We ran HSE06 on r²SCAN+rVV10 geometries on a freestanding ZrO₂ membrane with (001) faces and 6 cation layers, derived from the polar oIII polymorph (Pca2_1) (polar axis along c, uptake of 1 NH₃ per face per 27 Å² cell, face polarity as cut) (remark: not checked against measurements; the film left that phase as it relaxed, and what it became depends on the search; rough, as the bare film leaves this phase) and found that its [E(slab + n NH₃) − E(bare slab) − n E(NH₃)]/n is -1.155 eV. We ran PBEsol on r²SCAN+rVV10 geometries on a free-standing (001) film of 6 cation layers cut from polar orthorhombic (Pca21) Hf0.5Zr0.5O2 (polar axis c, Hf and Zr in alternate planes, with 2 × (O replaced by NH) on each face per 26 Å² cell, faces named by its polarization as cut) (remark: not checked against measurements; the film left that phase as it relaxed, and what it became depends on the search; rough, as the bare film leaves this phase) and found that its ΔE_rxn of the bare slab with NH₃, evolving H₂O, per O exchanged for NH (negative if exothermic) is 0.829 eV. We ran LDA on r²SCAN+rVV10 geometries on a freestanding HfO₂ membrane with (011) faces and 8 cation layers, derived from the polar oIII polymorph (Pca2_1) (polar c axis, 3 O adsorbed as peroxide per 37 Å² cell on each surface) (remark: not checked against measurements; includes the effect of the field from its faces' net charge; rough, as the bare film leaves this phase) and found that its E_ads per O bound as peroxide (vs. bare film + O₂, negative if favorable) is 0.334 eV.